{"compound": "Mg₆Se₄TeS", "space_group": "Cm, no. 8", "method": "HSE", "theoretical energy band gap [eV]": 2.78}
{"compound": "HfTiCrIr", "space_group": "I4/mmm, no. 139", "method": "AM05", "theoretical energy band gap [eV]": 0.00}
{"compound": "ordered In₀.₅Ga₀.₅Se", "space_group": "P3m1, no. 156", "system": "atomically thin sheet, 2 layers", "method": "HSE06@PBE", "theoretical energy band gap [eV]": 1.75}
{"compound": "CuAg₃In₄Te₈", "space_group": "R3m, no. 160", "method": "HSE", "theoretical energy band gap [eV]": 0.00}
{"compound": "LaCoC", "space_group": "P2₁/c, no. 14", "method": "HSE12s+SOC", "remark": "doubtful", "theoretical energy band gap [eV]": 0.27}
{"compound": "Ag₄MoWO₈", "space_group": "F4̄3m, no. 216", "method": "DD-RSH-CAM", "theoretical energy band gap [eV]": 4.65}
{"compound": "(101)-oriented La₄RhPd surface", "space_group": "P4/mcc, no. 124", "system": "4.7 Å film", "method": "HSEsol", "theoretical energy band gap [eV]": 0.00}
{"compound": "(112̄0)-oriented AuCuGa₂O₄ surface", "space_group": "P6̄m2, no. 187", "system": "4.5 Å film", "method": "HISS+SOC", "theoretical energy band gap [eV]": 1.94}